First-principles data

Tl3Sr2USe6 (#12) / r2SCAN+rVV10 / ⟨q_Bader⟩(Tl) 0.56 e / ⟨q_Bader⟩(Sr) 1.50 e / ⟨q_Bader⟩(U) 1.99 e / ⟨q_Bader⟩(Se) -1.11 e